Q: What does r2SCAN give for K2InBiI6 (R3)?
A: The hole mass (harmonic mean over directions) is 0.236 m_e, the shear modulus (Hill average) is 4.23 GPa, the Young's modulus (Hill average) is 11.42 GPa, the elastic constant C11 is 18.72 GPa and the elastic constant C12 is 11.22 GPa.

Task: estimate the HSE12 result for double perovskite Ba2LuRuO6 (Fm-3m starting geometry).
Answer: calculated band gap 2.66 eV

Q: What does OFR2 give for Na2TlInBr4 (Imma) (remark: doubtful: it includes the strain energy of another functional's geometry)?
A: The formation energy is -1.32 eV/atom.

Q: What does MACE-MPA-0 (machine-learned potential) give for Nb3WSi2C6 (P3m1) (remark: without LO-TO splitting)?
A: The highest zone-center phonon is 628 cm-1.

Q: What does TPSS give for ScTaN2O (P4mm) (10 GPa) (remark: doubtful)?
A: The hole mass (harmonic mean over directions) is 0.485 m_e.

Task: estimate the r2SCAN result for Pd2AgSb (P4/mmm).
Answer: calculated band gap 0.00 eV

Q: What does sX-LDA give for hcp elemental ruthenium (biaxial ε∥ = +1.6%, (0001) plane)?
A: The density of states within about 0.2 eV of the Fermi level is 0.679 states/eV per atom and the mean Fermi velocity is 8.589 10⁵ m/s.

Q: What does PET-OMat-S (machine-learned potential) give for Ta2NbN3 (P-6) (biaxial ε∥ = +1.5%, (0001) plane)?
A: The volume is 11.9 Å³/atom.

Q: What does r2SCAN give for Nb4InSnC2 (P-6m2)?
A: The elastic constant C33 is 264.7 GPa, the elastic constant C44 is 107.1 GPa, the Poisson's ratio (Hill average) is 0.270, the longitudinal speed of sound in a polycrystal is 5.884 km/s, the transverse speed of sound in a polycrystal is 3.302 km/s and the elastic Debye temperature is 435.4 K.

Q: What does PBEsol give for AgCuHgZrS4 (I-4)?
A: The calculated smallest direct gap is 0.727 eV.

Task: estimate the PBEsol result for InNi8CuSn2 (P3m1).
Answer: volume 12.6 Å³/atom

Task: estimate the MACE-MPA-0 (machine-learned potential) result for CaGe4O4 (I4_1/amd) (remark: without LO-TO splitting).
Answer: highest zone-center phonon 860 cm-1

Task: estimate the PBEsol result for Ti2Cr2C3N (R-3m).
Answer: formation energy -0.69 eV/atom

Task: estimate the PBEsol result for Au4Ag2In3 (C2/m) (remark: without LO-TO splitting).
Answer: highest zone-center phonon 168 cm-1

Task: estimate the rVV10 result for Sn6H16O4P2 (P-1) (remark: doubtful: it relaxed to a cell whose proportions differ from the given one's by over 8%).
Answer: calculated smallest direct gap 2.128 eV

Task: estimate the SevenNet-0 (machine-learned potential) result for HgBe2Zn2STe4 (P1) (remark: without LO-TO splitting).
Answer: highest zone-center phonon 427 cm-1

Task: estimate the PBEsol+DMFT result for V3Rh3Co2 (Immm) (12 GPa).
Answer: largest lasting moment of a d shell in the paramagnet 0.580 μB, largest instantaneous moment of a d shell 1.914 μB and mass enhancement of the quasiparticles 1.431

Q: What does PBEsol give for TaWS3Se (P3m1) (remark: doubtful: it includes the strain energy of another functional's geometry)?
A: The formation energy is -0.97 eV/atom.

Q: What does PBEsol give for CaCd2P2 (P-3m1) (biaxial ε∥ = +2%, (0001) plane)?
A: The lowest optical phonon at the zone centre (negative if imaginary) is 72.97 cm⁻¹.

Q: What does CAM-B3LYP give for SrB2PbO6 (R-3)?
A: The calculated band gap is 6.68 eV.

Q: What does PET-OMAD-S (machine-learned potential) give for HgZn3S4 (Amm2) (Imm2 order)?
A: The volume is 20.6 Å³/atom.

Q: What does rVV10 give for carbon dioxide (Pbcn) (remark: doubtful)?
A: The hole mass (harmonic mean over directions) is 2.890 m_e.

Task: estimate the r2SCAN result for TaFe2B4 (Immm).
Answer: density of states within about 0.2 eV of the Fermi level 0.359 states/eV per atom, spin polarisation near the Fermi level -47.62 % and largest spin moment on one atom 1.333 μB

Q: What does BEEF-vdW give for hafnium zirconate (Cmmm)?
A: The shear modulus (Hill average) is 98.31 GPa, the Young's modulus (Hill average) is 253.3 GPa, the Poisson's ratio (Hill average) is 0.288, the longitudinal speed of sound in a polycrystal is 6.814 km/s and the transverse speed of sound in a polycrystal is 3.715 km/s.